Computed values

With rMS-RPBEl, we obtain for RhSb3Se8 (R-3m) a N(E) within ~0.4 eV of EF of 0.383 states/eV per atom.
Calculations on a V_{Mo}⁰ center (next to 4 Mo and 4 Ta) in TaMo3 (P4/mmm) (32-atom host supercell) with PBEsol yield a N(E) within ~0.4 eV of EF of 0.635 states/eV per atom.
Calculations on Nb5CuO6 (P4/mmm) (widely separated impurity pair) with WC yield a N(E) within ~0.4 eV of EF of 0.327 states/eV per atom.
Calculations on Cr substituting for Au in A15 Ta3Au (Pm-3n) (1 in 8) with PBEsol yield a N(E) within ~0.4 eV of EF of 1.002 states/eV per atom.
With MS0, we obtain for MnZnFe4O8 (F-43m) (remark: doubtful: the average over energy may be far from the value at the Fermi level itself, and can even change the other way) a N(E) within ~0.4 eV of EF of 0.312 states/eV per atom.
Calculations on a Bi_{P}⁰ center in Sc4PAsBi2 (P2/m) (32-atom host supercell) with r2SCAN+SOC yield a N(E) within ~0.4 eV of EF of 0.282 states/eV per atom.
Calculations on a neutral Co vacancy in Nb3Co (Pm-3n) (32-atom cell) with r²SCAN yield a N(E) within ~0.4 eV of EF of 1.001 states/eV per atom.
Calculations on a V_{As}⁰ center (site 2 of 2) in Ga4NAs3 (Amm2) (32-atom host supercell) with r²SCAN yield a N(E) within ~0.4 eV of EF of 0.092 states/eV per atom.
With optB88-vdW, we obtain for a V_{W}⁰ center (site 2 of 3) in ordered W0.625Mo0.375 (P4/mmm) (32-atom host supercell) a N(E) within ~0.4 eV of EF of 0.612 states/eV per atom.
With GAM, we obtain for VNbO4 (C2/m) a N(E) within ~0.4 eV of EF of 0.497 states/eV per atom, a degree of spin polarisation around EF of 99.95 % and a largest atomic spin magnetic moment of 1.880 μB.
Calculations on a neutral In vacancy (site 1 of 5) in Mg3AgIn12 (P4/mmm) (32-atom cell) with PBEsol yield a N(E) within ~0.4 eV of EF of 0.439 states/eV per atom.
With MGGAC, we obtain for cubic BaMoO3 a N(E) within ~0.4 eV of EF of 0.415 states/eV per atom.
With HSE06, we obtain for a V_{N}⁰ center in Ca2PtAuN (P4/mmm) (30-atom host supercell) a N(E) within ~0.4 eV of EF of 0.334 states/eV per atom.
Calculations on Sr3RhN3 (P63/m) with r²SCAN yield a N(E) within ~0.4 eV of EF of 0.568 states/eV per atom.
Calculations on a Rh_{Bi}⁰ center (5-fold site) in RhPt2Bi4 (C2/m) (28-atom host supercell) with HSE03 yield a N(E) within ~0.4 eV of EF of 0.479 states/eV per atom.
With SCAN, we obtain for CrAl (Imma) a N(E) within ~0.4 eV of EF of 0.770 states/eV per atom.
Calculations on Sc6ZnIn (P4/mmm) with LDA yield a N(E) within ~0.4 eV of EF of 1.416 states/eV per atom.
With HISS, we obtain for Ba2Pd6BAs (R-3m) a N(E) within ~0.4 eV of EF of 0.363 states/eV per atom.
With MS-B86bl, we obtain for a neutral Mg vacancy in Mg6Y2Zr (P6/mmm) (27-atom cell) a N(E) within ~0.4 eV of EF of 0.843 states/eV per atom.
Calculations on In substituting for Ga in CuGa4Al (I4/mcm) (12.5% In) with r²SCAN yield a N(E) within ~0.4 eV of EF of 0.300 states/eV per atom.
Calculations on an Y_{Sc} center in ScNi4As2 (P42/mnm) (site fraction 1/4) with PBEsol yield a N(E) within ~0.4 eV of EF of 0.725 states/eV per atom.
With r²SCAN, we obtain for a Zn_{Ga} center in VFe6Ga (P4/mmm) (site fraction 1/4) (remark: doubtful) a N(E) within ~0.4 eV of EF of 0.578 states/eV per atom, a degree of spin polarisation around EF of -25.70 %, a M_tot per cell of 52.55 μB and a largest atomic spin magnetic moment of 2.714 μB.
Calculations on a V_{Fe}⁰ center in LuFe4Al8 (I4/mmm) (26-atom host supercell) with HSEsol yield a N(E) within ~0.4 eV of EF of 0.315 states/eV per atom, a degree of spin polarisation around EF of -26.69 %, a M_tot per cell of 15.63 μB and a largest atomic spin magnetic moment of 2.637 μB.
Calculations on a V_{Sc}⁰ center (site 3 of 3) in Sc5Ag4In (P4/mmm) (40-atom host supercell) with r2SCAN+D3(BJ) yield a N(E) within ~0.4 eV of EF of 0.818 states/eV per atom.